K_ad on free-standing ML 2H-MoS2 by rev-vdW-DF2 (remark: depends on the cell's size; not checked against measurements) -> binding energy of the free neutral atom to the sheet (positive if bound) 1.73 eV
H_ad on free-standing ML 2H-MoTe2 by HSE (remark: the same atoms are lower as another defect; not checked against measurements) -> binding energy of the free neutral atom to the sheet (positive if bound) 0.64 eV